DFT results

CoPtCu4 [P-3m1], (10-10) surface, 9.0 Å film; DFT-r2SCAN; total magnetic moment per atom 0.32 Bohr magnetons per atom
Sb1 Te1 U1 (100) [P4/nmm], 10.6 Å film; DFT-r2SCAN; total magnetic moment per atom 0.87 Bohr magnetons per atom
Hf1 O4 V1 [Pmmm]; DFT-r2SCAN; total magnetic moment per atom 0.17 Bohr magnetons per atom
Co5 Cu1 [P-6m2]; HISS (remark: doubtful: the run may have ended in a false, metastable or unconverged electronic or spin state); total magnetic moment per atom 1.50 Bohr magnetons per atom
Cs2 Mn1 O4 Rb1 (100) [Imm2], 12.5 Å film; r²SCAN+rVV10; total magnetic moment per atom 0.25 Bohr magnetons per atom
Ba6 Ca1 Mg1, thin (100)-oriented layer, about 10 Å thick ({110} on the underlying tetragonal axes), with Eu for the outermost Ca; DFT-PBEsol; total magnetic moment per atom 0.69 Bohr magnetons per atom
Ba2 O6 Sb1 Tb1 [Fm-3m]; TASK; total magnetic moment per atom 0.60 Bohr magnetons per atom
Co2 Pd1 Sc3 [P4/mmm]; DFT-PBEsol; total magnetic moment per atom 0.08 Bohr magnetons per atom
Fe3 Ga1, thin (10-10)-oriented layer, about 13 Å thick, with Ni for the outermost Fe; HSEsol; total magnetic moment per atom 1.89 Bohr magnetons per atom
Al5 Co2 Cu2 Ru1 [Amm2]; HSE12s; total magnetic moment per atom 0.32 Bohr magnetons per atom
TiTaO4 [P2/c], (010) surface, 16.9 Å film; DFT-HSE06; total magnetic moment per atom 0.17 Bohr magnetons per atom
Gd2 Te3 [Pnma]; HISS; total magnetic moment per atom 2.80 Bohr magnetons per atom